Crystal; Case; Method; Remark; Harmonic frequency [cm⁻¹]; ω_harm (D in place of H) [cm⁻¹]
hydroxylated α-cristobalite SiO2(101) (single silanols, 4.9 OH/nm²); "band of the O-H stretch of weakly hydrogen-bonded OH bonded to Si (the higher in wavenumber of 2 such; one mode per cell) at the reacting site after the step Hf-O-H* + AlMe3 → Hf-O-AlMe2* + CH4 (earlier: HfCl4 binds at O-H and loses Cl as HCl, then H2O replaces the grafted group's Cl with OH, releasing HCl (three times)), cell area 1.6 nm²"; r2SCAN+rVV10; "such values missed their lab check in r2SCAN+rVV10; the product may have lower forms"; 3770; 2746